{"formula": "RuBr3", "sg": "P63/mcm", "case": "neutral Cu interstitial, 24-atom simulation cell", "xc": "BEEF-vdW", "DOS within ~0.4 eV of E_F [states/eV per atom]": 0.670}
{"formula": "La2Cu3AuAs4", "sg": "P-4m2", "case": "neutral La monovacancy, 40-atom simulation cell", "xc": "vdW-DF2", "DOS within ~0.4 eV of E_F [states/eV per atom]": 0.270}
{"formula": "A15 Nb3Ir", "case": "Na at the Ir position, substitution level 1/8", "xc": "DFT (PBEsol)", "DOS within ~0.4 eV of E_F [states/eV per atom]": 0.828}
{"formula": "PtAg3", "sg": "Pm-3m", "case": "Mo at the Pt position, with 25% molybdenum", "xc": "r2SCAN+SOC", "DOS within ~0.4 eV of E_F [states/eV per atom]": 0.379, "total magnetic moment per cell [μ_B]": 4.191, "maximum atom-resolved spin moment [μ_B]": 3.134, "largest orbital moment magnitude on any atom [μ_B]": 0.047}
{"formula": "Sr2AuAl7", "sg": "P4mm", "xc": "optB88-vdW", "DOS within ~0.4 eV of E_F [states/eV per atom]": 0.293}
{"formula": "CaSc4Se5", "sg": "C2/m", "case": "neutral antisite Ca on the Sc sublattice (site 1 of 2), 30-atom simulation cell", "xc": "HSE06 hybrid DFT", "DOS within ~0.4 eV of E_F [states/eV per atom]": 0.355}
{"formula": "Ta4AlC3", "sg": "P63/mmc", "xc": "DFT-LDA", "DOS within ~0.4 eV of E_F [states/eV per atom]": 0.301}
{"formula": "Zr2CuAg3Si4", "sg": "C222", "xc": "r2SCAN meta-GGA", "DOS within ~0.4 eV of E_F [states/eV per atom]": 0.280, "ΔE_mix vs. I4/mmm ZrCu2Si2 and I4/mmm ZrAg2Si2 [meV atom⁻¹]": 23.10}
{"formula": "CrWN2", "sg": "Pmm2", "case": "under -1.6% of biaxial strain in the (001) plane ({10-10} on the underlying hexagonal axes)", "xc": "r2SCAN+rVV10", "DOS within ~0.4 eV of E_F [states/eV per atom]": 0.612}
{"formula": "ZrNbZn6", "sg": "P4/mmm", "xc": "BEEF-vdW", "DOS within ~0.4 eV of E_F [states/eV per atom]": 0.562}
{"formula": "ordered Hf0.5Zr0.5SeTe", "sg": "P-3m1", "case": "neutral antisite Hf on the Zr sublattice, 48-atom simulation cell", "xc": "HSE12s", "DOS within ~0.4 eV of E_F [states/eV per atom]": 0.087}
{"formula": "ScZrS", "sg": "P4/nmm", "xc": "r2SCAN+SOC", "DOS within ~0.4 eV of E_F [states/eV per atom]": 0.773}
{"formula": "Co3NiSi2", "sg": "Pmn21", "xc": "DFT (PBEsol)", "DOS within ~0.4 eV of E_F [states/eV per atom]": 0.815, "spin polarization around the Fermi energy [%]": -17.11, "maximum atom-resolved spin moment [μ_B]": 0.516}
{"formula": "Ba3CaRu2O9", "sg": "P-3m1", "case": "Fe at the Ru position, with 16.7% iron", "xc": "HSE06 hybrid DFT", "DOS within ~0.4 eV of E_F [states/eV per atom]": 0.000, "total magnetic moment per cell [μ_B]": 0.000, "maximum atom-resolved spin moment [μ_B]": 2.736}
{"formula": "Y10Sn3Te3", "sg": "P-62m", "case": "neutral Te interstitial, 32-atom simulation cell", "xc": "r2SCAN meta-GGA", "DOS within ~0.4 eV of E_F [states/eV per atom]": 0.704}
{"formula": "antiperovskite La3InO", "sg": "Pm-3m", "xc": "vdW-DF2", "DOS within ~0.4 eV of E_F [states/eV per atom]": 0.757}
{"formula": "BaGa4Al3", "sg": "P4/mmm", "xc": "TM", "DOS within ~0.4 eV of E_F [states/eV per atom]": 0.288}
{"formula": "MgY2Sn9", "sg": "P4/mmm", "case": "Hf at the Y position, substitution level 1/4", "xc": "MVS", "DOS within ~0.4 eV of E_F [states/eV per atom]": 0.427}
{"formula": "Pt8PdAl2", "sg": "C2/m", "xc": "DFT (PBEsol)", "DOS within ~0.4 eV of E_F [states/eV per atom]": 0.726}
{"formula": "Ag5Se", "sg": "P-62m", "case": "neutral Ag monovacancy (next to 10 Ag and 2 Se), 36-atom simulation cell", "xc": "r2SCAN meta-GGA", "DOS within ~0.4 eV of E_F [states/eV per atom]": 0.212}
{"formula": "In2GaP2As", "sg": "P-3m1", "case": "neutral antisite In on the P sublattice, 24-atom simulation cell", "xc": "HSE06 hybrid DFT", "DOS within ~0.4 eV of E_F [states/eV per atom]": 0.296}
{"formula": "Ca2Cu4ZnGa3", "sg": "P-4m2", "case": "neutral Cu-on-Ga antisite (5-fold site), 30-atom cell", "xc": "r2SCAN+D4", "DOS within ~0.4 eV of E_F [states/eV per atom]": 0.447}
{"formula": "Mg2AuGa2", "sg": "C2/m", "case": "Ag at the Mg position (9-fold site), substitution level 1/12", "xc": "r2SCAN+SOC", "DOS within ~0.4 eV of E_F [states/eV per atom]": 0.277}
{"formula": "La2MnIr4As3", "sg": "P-4m2", "xc": "r2SCAN meta-GGA", "remark": "not the ground state", "DOS within ~0.4 eV of E_F [states/eV per atom]": 0.460, "spin polarization around the Fermi energy [%]": -15.84, "maximum atom-resolved spin moment [μ_B]": 3.819}